Calculated properties

compound & symmetry & functional & result \\
\hline
BePTa & Pnma & r2SCAN & enthalpy of formation -0.5 eV per atom \\
B₂HfNi₃O₈ & P2₁/c & r2SCAN+U & average volume per atom 10 Å³ per atom \\
NiPdPt₂S₄ & Cmmm & r2SCAN+rVV10 & computed V(dE_g/dV) -0.40 eV; band gap pressure coefficient 3.2 meV per GPa; computed volume deformation potential of the minimum direct band gap -0.40 eV \\
Fe₃N₄Zr & Pm3̄m & r2SCAN & maximum local magnetic moment 3.57 Bohr magnetons; magnetic polarization J 0.00 T; absolute value of the spin polarization at EF 0.0 %; E(lowest non-FM order) − E(FM) -81 meV per magnetic atom \\